Compound, Space group, System, Method, Result
monoclinic HgZn₂Sb₃, P2₁/c, -, r2SCAN, V/N 27 A^3/atom
tetragonal B₂AsP, P4̄m2, start: r²SCAN, GW (G0W0@r²SCAN), calculated Eg 2.0 eV